Cd3Br4Cl2 (P-1), nanosheet, 1L nanosheet
functional: PBEsol+D3
conduction band minimum below the vacuum level: 3.96 eV

NaCrSe2 (R-3m), (11-20) surface, 7.4 Å film
functional: PBEsol0
conduction band minimum below the vacuum level: 3.79 eV

(010)-oriented ZnMgO2 surface (C2/m), 7.5 Å thick
functional: r2SCAN+D3(BJ)
conduction band minimum below the vacuum level: 3.54 eV

ZrSnS4 (P2/m), sheet, 1 layer
functional: HSEsol
conduction band minimum below the vacuum level: 6.18 eV

(010)-oriented GeSi3 surface (Pmc2_1), 20.1-Å-thick slab passivated with hydrogen
functional: PBEsol
conduction band minimum below the vacuum level: 3.84 eV

W2Se3Te (C2/m), nanosheet, 2-layer
functional: r2SCAN+D3(BJ)
conduction band minimum below the vacuum level: 3.98 eV

(0001)-oriented SiSn surface (P-6m2), 14.1-Å-thick slab passivated with hydrogen
functional: r2SCAN+rVV10
conduction band minimum below the vacuum level: 4.14 eV

strontianite (SrCO3), (010) surface plane, 10.3 Å thick
functional: LDA
conduction band minimum below the vacuum level: 2.57 eV

(0001)-oriented alpha-Al2O3 surface, 8.7 Å thick
functional: PBEsol
conduction band minimum below the vacuum level: 1.81 eV
observed: Al2O3 (phase not stated): electron affinity 1.92 eV

In2AlAs2Sb (Imm2), (100) surface, 6.4 Å film
functional: PW91
conduction band minimum below the vacuum level: 4.59 eV

InTe (R3m), nanosheet, 3-layer
functional: SCAN
remark: doubtful
conduction band minimum below the vacuum level: 4.22 eV

Sb2Te3 (R-3m), nanosheet, 1L nanosheet
functional: LDA
conduction band minimum below the vacuum level: 3.59 eV

GeSc2Se2Te2 (Imm2), (010) surface, 8.5 Å film
functional: PBE
conduction band minimum below the vacuum level: 4.15 eV

PbSn4Se5 (I4/mmm), (110) surface, 6.0 Å film
functional: r²SCAN
conduction band minimum below the vacuum level: 3.18 eV

NaGdSSe (R3m), (11-20) surface, 4.1 Å film
functional: PBEsol
conduction band minimum below the vacuum level: 3.45 eV

(010)-oriented AlGaN2 surface (Pmc2_1), 16.3 Å thick
functional: PBEsol
conduction band minimum below the vacuum level: 3.55 eV